Crystal; Space group; Case; Functional; Remark; Result
Ca₆PdBi₂; P6̄2m; -; optB88-vdW; -; near-Fermi-level density of states (DOS, window half-width ≈ 0.2 eV) 0.721 states/eV per atom
Rb₆TeSe₅; P31m; -; PBE0; doubtful: it includes the strain energy of another functional's geometry; enthalpy of mixing ΔH_mix from the P6̄2m end members RbSe and RbTe 5.159 meV per atom
K₂MoCl₄Br₂; C2/m; -; DFT (LDA); doubtful: it includes the strain energy of another functional's geometry; formation energy per atom -1.52 eV per atom
CaAuAs; P31m; Ge substituting for As (next to 3 Au and 6 Ca), 1 in 9; DFT (LDA); doubtful: it includes the strain energy of another functional's geometry; substitution energy E_sub 0.69 eV
LaGa₆; P4/nbm; In at the Ga position (5-fold site), 1 in 24; rMS-RPBEl; -; near-Fermi-level density of states (DOS, window half-width ≈ 0.4 eV) 0.249 states/eV per atom
spinel cadmium indate; Fd3̄m; Mo at the In position, 1 in 8; DFT (r2SCAN); -; "unit cell dimension a 9.190 Å; average distance from the dopant site to its 6 nearest neighbors 2.122 Å; relative change in volume per atom -0.358 %"
Ti₂PtNiSi₂; R3m; neutral Pt on the Ti site (10-fold site), 24-atom cell, from the pure elements; PET-OMAD-S (machine-learned potential); -; energy of formation 2.45 eV
In₃Ga₃PSb₅; Cm; -; hybrid DFT (HSE06); -; "calculated maximum gap around the Fermi energy 0.468 eV; calculated E_LUMO − E_HOMO 0.468 eV"